Calculated properties

At the GGA-PBEsol level, Gd$_2$C (digadolinium carbide) (space group R$\bar{3}$m, no. 166) shows a volume of 22.7 Å³ per atom.